Computed values

[r²SCAN+rVV10] silver tantalum telluride (Ag3TaTe4) (P-43m, No. 215): phonon free energy F_ph(50 K) = 19 meV per atom, phonon free energy F_ph(100 K) = 11 meV per atom, phonon free energy F_ph(200 K) = -19 meV per atom, phonon free energy F_ph(298 K) = -61 meV per atom, phonon free energy F_ph(600 K) = -233 meV per atom, phonon free energy F_ph(1000 K) = -521 meV per atom
[r²SCAN] lithium barium orthophosphate (P31c, No. 159): phonon free energy F_ph(50 K) = 82 meV per atom, phonon free energy F_ph(100 K) = 80 meV per atom, phonon free energy F_ph(200 K) = 69 meV per atom, phonon free energy F_ph(298 K) = 52 meV per atom, phonon free energy F_ph(600 K) = -34 meV per atom, phonon free energy F_ph(1000 K) = -200 meV per atom
[r²SCAN] hafnium titanium carbide (Hf2TiC3) (P-3m1, No. 164): phonon free energy F_ph(50 K) = 71 meV per atom, phonon free energy F_ph(100 K) = 70 meV per atom, phonon free energy F_ph(200 K) = 62 meV per atom, phonon free energy F_ph(298 K) = 48 meV per atom, phonon free energy F_ph(600 K) = -32 meV per atom, phonon free energy F_ph(1000 K) = -193 meV per atom
[r²SCAN+U+rVV10] lithium chromium bromide (LiCrBr4) (P2/m, No. 10): phonon free energy F_ph(50 K) = 29 meV per atom, phonon free energy F_ph(100 K) = 25 meV per atom, phonon free energy F_ph(200 K) = 4 meV per atom, phonon free energy F_ph(298 K) = -28 meV per atom, phonon free energy F_ph(600 K) = -169 meV per atom, phonon free energy F_ph(1000 K) = -414 meV per atom